{"compound": "In3PAs2", "space_group": "No. 44", "method": "PET-MAD-S 1.6 (machine-learned potential)", "VRH shear modulus G [GPa]": 25.71, "Young's modulus E in the Hill approximation [GPa]": 67.29, "Hill-averaged Poisson ratio": 0.308, "calculated Vickers hardness (empirical relation) [GPa]": 3.883, "longitudinal sound velocity vl (polycrystalline) [km/s]": 4.189, "transverse acoustic velocity vT in polycrystalline form [km/s]": 2.205}
{"compound": "Na2LiSb", "space_group": "No. 194", "method": "PET-MAD-S 1.6+D3(BJ) (machine-learned potential)", "VRH shear modulus G [GPa]": 20.03, "Young's modulus E in the Hill approximation [GPa]": 47.11, "elastic stiffness coefficient c11 [GPa]": 58.15, "elastic stiffness coefficient c12 [GPa]": 9.83, "elastic stiffness coefficient c13 [GPa]": 6.72, "elastic stiffness coefficient c33 [GPa]": 55.57}
{"compound": "Lu2MoO6", "space_group": "No. 121", "method": "PET-OMat-S (machine-learned potential)", "VRH shear modulus G [GPa]": 52.49, "Young's modulus E in the Hill approximation [GPa]": 139.2, "elastic stiffness coefficient c11 [GPa]": 173.5, "elastic stiffness coefficient c12 [GPa]": 117.3, "elastic stiffness coefficient c13 [GPa]": 97.98, "elastic stiffness coefficient c33 [GPa]": 229.8}
{"compound": "Cd2HgS2Te", "space_group": "I-4m2", "method": "DFT (LDA)", "VRH shear modulus G [GPa]": 15.64, "Young's modulus E in the Hill approximation [GPa]": 42.96, "elastic stiffness coefficient c11 [GPa]": 86.73, "elastic stiffness coefficient c12 [GPa]": 36.41, "elastic stiffness coefficient c13 [GPa]": 49.92, "elastic stiffness coefficient c33 [GPa]": 65.51}
{"compound": "V4Mn5Os", "space_group": "No. 65", "method": "PET-OMat-S (machine-learned potential)", "VRH shear modulus G [GPa]": 102.3, "Young's modulus E in the Hill approximation [GPa]": 259.8, "maximum zone-centre phonon frequency ω_max of the modelled cell [1/cm]": 310.8, "mixing enthalpy with respect to I4/mmm V2Mn3 and I4/mmm V2Os3 [meV atom⁻¹]": -15.79, "Hill-averaged Poisson ratio": 0.270, "longitudinal sound velocity vl (polycrystalline) [km/s]": 5.972}
{"compound": "Ca4Pd4MgZn", "space_group": "No. 12", "method": "PET-OMat-S (machine-learned potential)", "VRH shear modulus G [GPa]": 23.76, "Young's modulus E in the Hill approximation [GPa]": 62.31, "Hill-averaged Poisson ratio": 0.311, "longitudinal sound velocity vl (polycrystalline) [km/s]": 4.168, "transverse acoustic velocity vT in polycrystalline form [km/s]": 2.183, "elastic Debye temperature θD [K]": 257.5}
{"compound": "ZrVC", "space_group": "No. 65", "method": "PET-MAD-S 1.6 (machine-learned potential)", "VRH shear modulus G [GPa]": 87.86, "Young's modulus E in the Hill approximation [GPa]": 227.6, "Hill-averaged Poisson ratio": 0.295, "longitudinal sound velocity vl (polycrystalline) [km/s]": 7.032, "transverse acoustic velocity vT in polycrystalline form [km/s]": 3.789, "elastic Debye temperature θD [K]": 523.2}
{"compound": "In2Ga2SeS2Te", "space_group": "No. 8", "method": "rVV10", "VRH shear modulus G [GPa]": 15.41, "Young's modulus E in the Hill approximation [GPa]": 39.39, "maximum zone-centre phonon frequency ω_max of the modelled cell [1/cm]": 297.1, "mixing enthalpy with respect to Cm In2Ga2Se3Te and Cm In2Ga2S3Te [meV atom⁻¹]": -0.357, "Hill-averaged Poisson ratio": 0.278}
{"compound": "rock-salt BaTe", "space_group": "Fm-3m", "method": "DFT (r2SCAN)", "VRH shear modulus G [GPa]": 17.98, "Young's modulus E in the Hill approximation [GPa]": 45.14, "elastic stiffness coefficient c11 [GPa]": 73.03, "elastic stiffness coefficient c12 [GPa]": 9.61, "elastic stiffness coefficient c44 [GPa]": 12.06, "maximum zone-centre phonon frequency ω_max of the modelled cell [1/cm]": 100.7}
{"compound": "AgHg2GaS4", "space_group": "No. 121", "method": "PET-OMAD-S (machine-learned potential)", "VRH shear modulus G [GPa]": 17.68, "Young's modulus E in the Hill approximation [GPa]": 48.49, "elastic stiffness coefficient c11 [GPa]": 77.73, "elastic stiffness coefficient c12 [GPa]": 58.01, "elastic stiffness coefficient c13 [GPa]": 55.29, "elastic stiffness coefficient c33 [GPa]": 74.38}
{"compound": "CsCl-type LuZn", "method": "PET-OMAD-S (machine-learned potential)", "VRH shear modulus G [GPa]": 37.11, "Young's modulus E in the Hill approximation [GPa]": 95.32, "elastic stiffness coefficient c11 [GPa]": 105.1, "elastic stiffness coefficient c12 [GPa]": 57.89, "elastic stiffness coefficient c44 [GPa]": 50.24, "Hill-averaged Poisson ratio": 0.284}
{"compound": "Zn2Sn2BiP2As", "space_group": "C2", "method": "PET-MAD-S 1.6 (machine-learned potential)", "VRH shear modulus G [GPa]": 30.19, "Young's modulus E in the Hill approximation [GPa]": 76.91, "maximum zone-centre phonon frequency ω_max of the modelled cell [1/cm]": 308.6, "mixing enthalpy with respect to C2 Zn2Sn2P3As and C2 Zn2Sn2Bi3As [meV atom⁻¹]": 38.64, "Hill-averaged Poisson ratio": 0.274, "longitudinal sound velocity vl (polycrystalline) [km/s]": 4.112}